Calculated properties

Ba₂SeH₂ [I4/mmm] | BEEF-vdW | CBM effective mass: 0.50 m_0
NaCsTe [F4̄3m] | DFT (PBEsol) | CBM effective mass: 0.28 m_0
Ba₂GaTaO₆ [Fm3̄m] | r2SCAN meta-GGA (remark: doubtful) | CBM effective mass: 1.24 m_0
BaAgBr3 [C2/m] | r2SCAN meta-GGA | CBM effective mass: 0.35 m_0
YAlPAs [R3m] | MS1 | CBM effective mass: 1.51 m_0
Zn3PI3 [Pm] | DFT-LDA | CBM effective mass: 0.17 m_0
KNaCdSiS₂Se₂ [P1] | r2SCAN meta-GGA | CBM effective mass: 0.25 m_0
BeMgGeTe₄ [I4̄] | r2SCAN meta-GGA | CBM effective mass: 0.35 m_0